short-circuited Ru(0001)/wurtzite AlN(0001)/Ru(0001) capacitor, 8 cation planes thick, hcp Ru strained to fit the film, abrupt single-domain model, with 1/3 N removed for each outermost cation at its top interface, polarized toward the top interface
functional: PBEsol with a finer k-mesh on r²SCAN+rVV10 geometries
remark: not checked against measurements; includes any change in the interface's reconstruction
energy change from the stoichiometric interface (relative to N2 at 0 K, uncorrected): 3.08 eV per N removed